First-principles data

Within DFT (LDA), the (110) surface of Y2SbTe (P4/mmm) (9.2 Å film) (remark: doubtful: it includes the strain energy of another functional's geometry) is found to have a surface energy σ of 0.68 J m-2. Within MACE-MPA-0 (machine-learned potential), the Lu2Cu2In(1 0 0) surface (P4/mbm, tetragonal) (10.9 Å thin film) is found to have a surface energy σ of 1.12 J m-2. the TaRu2Ge(1 0 0) surface (I4/mmm, tetragonal) (8.3 Å thin film) was studied in DFT-PBEsol, where its surface energy σ equals 2.52 J m-2. the InTiF5(0 1 0) surface (Imm2, orthorhombic) (4.5 Å thin film) was studied in PET-MAD-S 1.6 (machine-learned potential), where its surface energy σ equals 0.19 J m-2. the Fe3Sn(1 1 1) surface (Pm-3m, cubic) (8.6 Å thin film) was studied in TM (remark: doubtful: it includes the strain energy of another functional's geometry), where its surface energy σ equals 1.73 J m-2. the Zr3RhNi2Ga3(10-10) surface (P-62m, hexagonal) (12.0 Å thin film) was studied in DFT-PBEsol, where its surface energy σ equals 2.35 J m-2. Within DFT-HSE06, the ordered AlP0.4Sb0.6(11-20) surface (R3m, rhombohedral) (8.3 Å thin film) is found to have a surface energy σ of 0.59 J m-2. the SrNiGa3(1 0 0) surface (I4mm, tetragonal) (6.4 Å thin film) was studied in DFT-PBEsol, where its surface energy σ equals 1.06 J m-2. Within PET-OMat-S (machine-learned potential), the HfNbSn(1 0 0) surface (I4/mmm, tetragonal) (8.0 Å thin film) is found to have a surface energy σ of 1.70 J m-2. Within DFT-r2SCAN, the corundum-type diindium trioxide(0001) surface (7.3 Å thin film) is found to have a surface energy σ of 1.29 J m-2. Within DFT-HSE06, the D0a NbPt3(1 0 0) surface (6.8 Å thin film) (remark: doubtful: it includes the strain energy of another functional's geometry) is found to have a surface energy σ of 1.96 J m-2. the ScMo2Al4(1 0 1) surface (I4/mmm, tetragonal) (4.1 Å thin film) was studied in SG4 (remark: doubtful: it includes the strain energy of another functional's geometry), where its surface energy σ equals 1.92 J m-2. Within WC, the Ta4PtNi(1 0 1) surface (P4/mcc, tetragonal) (7.8 Å thin film) (remark: doubtful: it includes the strain energy of another functional's geometry) is found to have a surface energy σ of 3.01 J m-2. the Mg4Rh5Ge(1 1 0) surface (P4/mmm, tetragonal) (8.6 Å thin film) was studied in DFT-r2SCAN, where its surface energy σ equals 1.61 J m-2. Within DFT (LDA), the Ta2NbO6(0 0 1) surface (P42/mnm, tetragonal) (13.0 Å thin film) (remark: doubtful: it includes the strain energy of another functional's geometry) is found to have a surface energy σ of 2.17 J m-2. Within DFT-HSE06, the Sr2ScZrO6(0 1 0) surface (P21/c, monoclinic) (11.6 Å thin film) (remark: doubtful: it includes the strain energy of another functional's geometry) is found to have a surface energy σ of 1.00 J m-2. the KNa2P(1 0 0) surface (Pmmn, orthorhombic) (9.8 Å thin film) was studied in r2SCAN+rVV10, where its surface energy σ equals 0.55 J m-2. the Mg3RhPt2(10-10) surface (P-3m1, trigonal) (3.8 Å thin film) was studied in DFT (LDA) (remark: doubtful: it includes the strain energy of another functional's geometry), where its surface energy σ equals 1.87 J m-2. Within HISS+SOC, the IrPtSi(1 1 0) surface (F-43m, cubic) (9.9 Å thin film) (remark: doubtful: it includes the strain energy of another functional's geometry) is found to have a surface energy σ of 2.36 J m-2. the monoclinic scandium oxide fluoride(0 1 0) surface (P21/c, monoclinic) (5.1 Å thin film) was studied in DFT-PBEsol, where its surface energy σ equals 2.05 J m-2. the Ta2Nb2Ru(0 0 1) surface (I4/mmm, tetragonal) (16.3 Å thin film) was studied in HISS (remark: doubtful: it includes the strain energy of another functional's geometry), where its surface energy σ equals 3.59 J m-2. the AgCuAl4(11-20) surface (P3m1, trigonal) (7.1 Å thin film) was studied in r2SCAN+rVV10, where its surface energy σ equals 1.28 J m-2. the Ca5Ag(1 1 0) surface (P4/mmm, tetragonal) (10.6 Å thin film) was studied in DFT-HSE06 (remark: doubtful: it includes the strain energy of another functional's geometry), where its surface energy σ equals 0.50 J m-2. Within optB88-vdW, the LaPtPdIn(11-20) surface (P-6m2, hexagonal) (9.2 Å thin film) (remark: doubtful: it includes the strain energy of another functional's geometry) is found to have a surface energy σ of 1.19 J m-2. the Hf5MnFe4(1 1 0) surface (P4/mmm, tetragonal) (6.6 Å thin film) was studied in MACE-MPA-0 (machine-learned potential), where its surface energy σ equals 2.02 J m-2. The (100) surface of WTaAs3 (C2/m) (22.1 Å film) was studied in r2SCAN+SOC (remark: doubtful: it includes the strain energy of another functional's geometry), where its surface energy σ equals 0.67 J m-2. The (11-20) surface of KBiSTe (R3m) (6.4 Å film) was studied in DFT-HSE06, where its surface energy σ equals 0.39 J m-2. Within rigid-ion Morse (force field), the Mg2ZrO4(0 1 0) surface (C2/m, monoclinic) (8.3 Å thin film) is found to have a surface energy σ of 1.90 J m-2. Within DFT-HSE06, the CsNaHgTe2(1 0 0) surface (I-4m2, tetragonal) (11.9 Å thin film) is found to have a surface energy σ of 0.22 J m-2. The (100) surface of FeNi4Al (C2/m) (7.6 Å film) was studied in DFT-HSE06 (remark: doubtful: it includes the strain energy of another functional's geometry), where its surface energy σ equals 1.91 J m-2. the SrPdAs(11-20) surface (P63/mmc, hexagonal) (8.5 Å thin film) was studied in BLYP (remark: doubtful: it includes the strain energy of another functional's geometry), where its surface energy σ equals 0.66 J m-2. Within DFT-HSE06, the PdCu3(1 0 0) surface (I4/mmm, tetragonal) (7.4 Å thin film) (remark: doubtful: it includes the strain energy of another functional's geometry) is found to have a surface energy σ of 1.41 J m-2.